Calculated properties

HSE06 hybrid DFT gives monoclinic VSi17N24 (space group Pm) a calculated energy gap of 2.8 eV.
HSE06 hybrid DFT predicts that SbO(AsO4) (space group P212121) has a calculated E_g^dir of 3.96 eV and a calculated E_g (with SOC) of 3.94 eV.
r2SCAN+rVV10 gives rhombohedral InGeSe (space group R-3m) an average volume per atom of 27 Å^3/atom.
r2SCAN meta-GGA predicts that Sr4Hf3SnO12 (space group P-1) has an ε_elec from r2SCAN of 4.01.
r2SCAN meta-GGA predicts that tetragonal BaMoN2 (space group P4/nmm) (no spin) has a formation energy of -0.6 eV atom⁻¹.
HSE06 hybrid DFT gives hexagonal AuScO2 (space group P63/mmc) a calculated energy gap of 3.0 eV.
r2SCAN meta-GGA predicts that the (001) facet of orthorhombic Lu2Pt (space group Pnma) has a specific surface energy of 1.2 J/m2.
a hydrogen-like model (on r2SCAN's band mass) gives substitutional Cl on the O site (Cl_O) in orthorhombic CaGeO3 perovskite (remark: a hydrogen-like estimate) a donor level below the CBM of 0.02 eV and a deepest defect transition level, from the nearer of the VBM and CBM of 0.02 eV.